1. triclinic MoWV2O8 in P1: r2SCAN mean distance from Mo to its 6 nearest neighbours 1.995 Å
2. nickel monosilicide, thin film exposing the (001) face, approximately 8 Å thick, with Al on the outermost Si sites: PBE work function 4.01 eV
3. rhombohedral PbTiCl6 in R3: PET-MAD-S 1.6+D3(BJ) (machine-learned potential) shear modulus (Hill average) 5.00 GPa, Young's modulus (Hill average) 13.36 GPa, elastic constant C11 24.80 GPa, elastic constant C12 15.31 GPa, elastic constant C13 6.78 GPa, elastic constant C33 18.65 GPa
4. hexagonal ScBiO2S in P-6m2: HSE06 calculated widest gap near the Fermi level 2.524 eV, calculated gap between filled and empty levels 2.524 eV
5. zincblende aluminum monophosphide: PET-OMAD-S (machine-learned potential) formation energy -0.57 eV per atom [measured: formation enthalpy = -164.5 kJ/mol (298 K, relative to white phosphorus)]
6. orthorhombic HfZrSi2 in Pmc2_1, (010) facet, thickness t = 10.5 Å: PBEsol surface energy 2.53 J/m²
7. MgIn in P4/mmm, (110) surface, 13.9 Å film: LDA density of states within about 0.2 eV of the Fermi level 0.451 states/eV per atom
8. chromium silicon tritelluride, two-dimensional crystal: WC ionization potential 5.05 eV
9. monoclinic AlGaCuO4 in Cm: r2SCAN (remark: doubtful) density of states within about 0.4 eV of the Fermi level 0.333 states/eV per atom
10. Co2GaAs, thin film exposing the (001) face, roughly 9 angstroms thick, using the ordered phase's crystallographic axes, outermost cobalt atoms replaced by iron: PBE work function 4.30 eV
11. rock-salt MnO in Fm-3m, (001) surface, 11.1 Å film: LDA (remark: not the ground state; doubtful: it includes the strain energy of another functional's geometry) surface energy 1.11 J/m²
12. cristobalite-type germanium(IV) oxide in P4_12_12, (001) facet, thickness t = 7.3 Å: PBE electron affinity 5.96 eV
13. rhombohedral Au6SbAsS6 in R3: SevenNet-l3i5 (machine-learned potential) bulk modulus 18 GPa
14. TiNb2MoSi8 in C222: PBE density of states within about 0.4 eV of the Fermi level 0.369 states/eV per atom
15. HfTa3C4 in R-3m, neutral N interstitial, under +3% of biaxial strain in the (111) plane, 32-atom cell: PBE density of states within about 0.4 eV of the Fermi level 0.287 states/eV per atom
16. rhombohedral Zn5S2Se2Te in R3m, (11-20) facet, thickness t = 6.1 Å: PBE electron affinity 3.65 eV